Simulation summary

- amorphous gallium-zinc oxide (5:1 Ga:Zn), O atom (bonded to 3 Ga; 2.72 Å from the defect) at interstitial H (charge -1; as H on metal; nearest metals Zn at 1.7 Å, Ga at 1.7 Å, Zn at 2.8 Å, Ga at 3.1 Å and Ga at 3.1 Å): LAK on r2SCAN geometries (remark: such values missed their lab check; a learned potential made the glass; usually not the lowest form at this charge) quadrupole coupling C_Q of ¹⁷O 5.06 MHz